DFT results

Crystal	Space group	System	Method	Remark	Result
manganese phosphorus triselenide	-	nanosheet	PBE	not the ground state	DOS near EF (about ±0.4 eV) 0.202 states/eV per atom; spin polarization near the Fermi level 21.20 %; max. atomic spin moment ms 4.275 Bohr magnetons
B2 HgLa	-	point defect V_La⁰, 32-atom cell, Hg-rich	r2SCAN+rVV10	doubtful: it includes the strain energy of another functional's geometry	formation enthalpy 0.65 eV
H4Na3Rb	Pm-3m, No. 221	-	PET-MAD-S 1.6+D3(BJ) (machine-learned potential)	doubtful: the cell and its end members may not have kept one structure	ΔE_mix vs. Fm-3m NaH and Fm-3m RbH 115.5 meV per atom
Cd4MnS5	Cm, No. 8	point defect V_Cd⁰ (site 4 of 4), 30-atom cell, from the pure elements	MACE-MPA-0+D3(BJ) (machine-learned potential)	-	formation enthalpy 2.86 eV